clean Ge(100)-p(2×2) with buckled dimers, surface Ge atom (bonded to 3 Ge, and to Si of the adsorbate; 0.5 Å below the adsorbate-free surface's top heavy atom; one of 2 alike) beside the adsorbed product of the step Si2Cl6 → SiCl3* + SiCl3* (SiCl3 = trichlorosilyl), adsorbed at an areal density of 0.78/nm² by r2SCAN+rVV10 (remark: the product may have lower forms) => shortest bond length Ge-Ge 2.47 Å, longest bond length Ge-Ge 2.51 Å, bond length Ge-Si (to the adsorbate) 2.37 Å